With GGA-PBEsol, we obtain for TiO2 in the rutile structure with Ti partially replaced by Sr and Ta (1 and 2, respectively, in 16 formula units) (energetically preferred among sampled configurations, mechanically free, P1 structure) (remark: not checked against measurements; the rutile cell can't hold a distortion that may lower it) a lowest zone-center optical phonon (48-atom cell, no LO-TO splitting) of 46 cm-1 and a highest zone-center optical phonon (48-atom cell, no LO-TO splitting) of 846 cm-1.
With HSE06 on r²SCAN geometries, we obtain for Te on Si's site at the 90° Shockley partial in Si in Fd-3m (Burgers vector 1/6⟨112⟩, line along ⟨110⟩, glide plane (111), core structure: glide set, with the single-period reconstruction, one defect per 15.4 Å of line) (remark: the same calculation in r2SCAN missed its lab check; the clean core has a lower form, which was corrected for) a binding energy to the dislocation (positive if they attract, Fermi level at mid-gap, charge 0 at the core and +2 in the bulk) of 0.99 eV, a binding energy to the dislocation (positive if they attract, charge +1) of 1.08 eV and a binding energy to the dislocation (positive if they attract, charge 0) of 1.63 eV.
With r²SCAN+rVV10, we obtain for a shorted capacitor of wurtzite Al0.75Y0.25N (0001) between Co(0001) electrodes (8 cation planes thick, ordered alloy with zigzag chains of the rarer cation, hcp Co strained to fit the film, abrupt single-domain model) (remark: not checked against measurements) an out-of-plane polarization in the film's middle as a share of the bulk's of 101 %.
With r2SCAN meta-GGA, we obtain for an O atom (bonded to 1 Ga and 2 Zn at 1.83 to 1.99 Å) (the lower in coupling of 2 such) in amorphous Ga-Zn oxide (Ga:Zn = 1:1) (defect-free, quenched sample 7) (remark: such values missed their lab check; a learned potential made the glass) a quadrupole coupling C_Q of ¹⁷O of -3.42 MHz and a field-gradient asymmetry η of 0.68.
Calculations on the cleavage of the Si–Si bond in the Si cluster model Si(OH)3-SiH2F by aqueous F⁻ (3 additional explicit water molecules, 1 M etchant, associative mechanism) with PBE0-D3(BJ)/SMD//B3LYP-D4 (remark: this method missed its lab check) yield a Gibbs energy barrier at 25 °C (largest rise from the reactants or any minimum reached first) of 51.8 kJ/mol and a log10 of the Eyring rate per bond in s⁻¹ (25 °C, 1 mol/L of etchant) of 3.7.
Calculations on an O atom (bonded to 1 In and 2 Ga; 3.85 Å from the defect) at an O vacancy (charge +2; the missing O was bonded to 2 Ga and 1 Zn; nearest metals Ga at 2.3 Å, Zn at 2.4 Å, Ga at 2.6 Å, Ga at 3.5 Å and Ga at 3.6 Å) in amorphous In-Ga-Zn-O (In:Ga:Zn = 1:4:1) with r2SCAN meta-GGA (remark: such values missed their lab check; a learned potential made the glass) yield a quadrupole coupling C_Q of ¹⁷O of 6.08 MHz and a field-gradient asymmetry η of 0.06.
Calculations on a gain peak (mostly the antisymmetric C-H stretch of CH3 bonded to Si) in the infrared difference spectrum (after less before, reacting groups only, field normal to the surface, 20 cm-1 line width) of the step SiHMe3 → SiMe3* + H* on Mo(110) (clean) (in-plane cell area of 1.1 nm²) with r²SCAN+rVV10 (remark: such values missed their lab check in r2SCAN+rVV10; the product may have lower forms) yield a harmonic wavenumber of 3084 cm-1.
Calculations on the aqueous equilibrium [Hg(C2H3N3)(H2O)5]²⁺ ⇌ [Hg(C2H3N3)(OH)(H2O)2]⁺ + 2 H2O + H⁺ (ligand, in any protonation state: 1,2,4-triazole) with r²SCAN-D4/SMD//B3LYP-D4 with 12 explicit outer waters (remark: the same calculation in ωB97M-V/SMD missed its lab check; the method's mean absolute error on like measurements is 2.6 log units) yield a pKa at 25 °C of 0.5.
Calculations on a Zn atom (bonded to 4 O; 3.36 Å from the defect) at an O vacancy (charge 0; the missing O was bonded to 1 Ga and 2 Zn; nearest metals Zn at 1.3 Å, Ga at 1.6 Å, Zn at 1.7 Å, Zn at 3.4 Å and Ga at 3.5 Å) in amorphous gallium zinc oxide with an atomic Ga:Zn ratio of 1:2 with r2SCAN meta-GGA (remark: such values missed their lab check; a learned potential made the glass) yield a quadrupole coupling C_Q of ⁶⁷Zn of 27.7 MHz and a field-gradient asymmetry η of 0.26.
Calculations on the gas-phase insertion reaction of SiHCl with Ta(CH3)3Cl2 giving Ta(SiHCl2)(CH3)3Cl with PW6B95-D3(BJ)//ωB97X-D3(BJ) (remark: the same calculation in ωB97M-V missed its lab check on transition metals' reaction enthalpies) yield a reaction enthalpy at 298 K of -127.6 kJ/mol.
With r2SCAN meta-GGA, we obtain for cubic C1 V1 in Fm-3m ([100] tensile deformation with full transverse and shear relaxation) (remark: past the first instability in r2SCAN) a transverse strain (perpendicular to the load and to [010], at 5% tensile strain) of -0.8 %, a transverse strain (perpendicular to the load and to [010], at 7.5% tensile strain) of -1.2 %, a transverse strain (perpendicular to the load and to [010], at 10% tensile strain) of -1.5 %, a transverse strain (perpendicular to the load and to [010], at 12.5% tensile strain) of -1.8 %, a transverse strain (perpendicular to the load and to [010], at 15% tensile strain) of -2.1 % and a transverse strain (perpendicular to the load and to [010], at 17.5% tensile strain) of -2.4 %.
Calculations on polar orthorhombic (Pca21) HfO2 with Ti on 12.5% of the cation sites ((111) film with εxx = εyy = -2% in the film plane, one Hf28Ti4O64 SQS supercell, all polar units switched together via the tetragonal phase) with r²SCAN+rVV10 (remark: the tetragonal structure is distorted) yield a mean travel of the anions relative to the cations of 0.600 Å and an effective charge of an anion over its travel of -1.97 e.
With HSE06 on r²SCAN geometries, we obtain for an O atom (neighbours Zn at 1.91 Å (which has 4 O), Zn at 2.00 Å (4 O), In at 2.15 Å (5 O), In at 2.27 Å (4 O); 2.49 Å from the defect) at an O vacancy with one H 3.9 Å away (charge 0; as H on metal; the missing O was bonded to 1 In and 3 Zn; the metals nearest to the vacant site are In at 1.9 Å, Zn at 1.9 Å, In at 2.4 Å, In at 2.6 Å and Zn at 3.2 Å) in amorphous indium zinc oxide with an atomic In:Zn ratio of 1:2 (remark: a learned potential made the glass; it may ionize in a larger cell; this form is never the stable one in HSE06) a net s spin on the atom (in its PAW sphere) of 0.008 electrons and a net p spin on the atom (in its PAW sphere) of 0.070 electrons.
With HSE06 hybrid DFT, we obtain for F interstitial defect in a low-density amorphous InGaZnO4 network (5.24 g cm⁻³) (mean over 3 sites with 1 In + 1 Zn around the defect's anion) (remark: a learned potential made the glass; not checked against measurements; a lower hop is often missed; one hop doesn't show how mobile it is) a lowest single-hop barrier (charge -1, F moves to another place) of 1.21 eV.
With HSE06 hybrid DFT, we obtain for the Mn–N complex (Mn_Ga–N_i) in wurtzite GaN in P63mc (charge -1, spin 2, about Cs symmetry, nucleus: N with 1 N at 1.41 Å, 2 Ga at 1.85 to 2.02 Å and 1 Mn at 1.92 Å, part of the defect, 1.92 Å from the atom with the most spin, mean of 2 alike) a principal ¹⁴N hyperfine value (smallest in size) of 0.95 MHz, a principal ¹⁴N hyperfine value (middle in size) of 1.05 MHz, a principal ¹⁴N hyperfine value (largest in size) of -5.27 MHz and a core-polarization part of the isotropic ¹⁴N hyperfine coupling of 2.00 MHz.
Calculations on the fragmentation of an isolated ZrF4(NH3) molecule into ZrF4⁻ and NH3 upon electron attachment with CCSD(T)//ωB97X-D3(BJ) (remark: not checked against measurements) yield a thermochemical threshold energy at 0 K of 0.42 eV.